Q: What does WC give for a sheet of SnPtSe4?
A: The ionization potential is 5.48 eV.

Task: estimate the LDA result for a sheet of FeCl3 (remark: not the ground state).
Answer: ionization potential 7.31 eV

Task: estimate the PBE+D3(BJ) result for a sheet of CaZnCl4.
Answer: ionization potential 8.11 eV

Task: estimate the HSE06 result for an atomically thin sheet of TiSSe (with the lattice vectors of SnSSe) (remark: doubtful).
Answer: ionization potential 6.24 eV

Task: estimate the WC result for an atomically thin sheet of WSSe (remark: doubtful).
Answer: ionization potential 5.87 eV

Task: estimate the PBE result for an atomically thin sheet of MoS2 (moly disulfide).
Answer: ionization potential 5.92 eV

Task: estimate the HSE06 result for an atomically thin sheet of Sb2S3 (diantimony trisulfide).
Answer: ionization potential 6.60 eV

Task: estimate the HSE06@PBE result for an atomically thin sheet of GeSb2S2Te2 (remark: doubtful).
Answer: ionization potential 4.89 eV